Calculated properties

## CH3CH2OH adsorbed on the Rh(111) surface with 1.9 preadsorbed Cp ligands per nm², simulation cell of 1.57 nm² in the surface plane
rev-vdW-DF2 results
remark: this method missed its lab check on clean surfaces; the clean surface's cell may differ in width; it binds differently on the clean surface
shift in adsorption energy vs. the clean surface (positive if weaker): 0.13 eV

## Si3H8 on C6H6-precovered (1.8 nm⁻²) Si-terminated tetragonal MoSi2(112), simulation cell of 1.65 nm² in the surface plane
optB88-vdW//rev-vdW-DF2 results
remark: the same calculation in rev-vdW-DF2 missed its lab check on clean surfaces; the clean surface's cell may differ in width
shift in adsorption energy vs. the clean surface (positive if weaker): -0.20 eV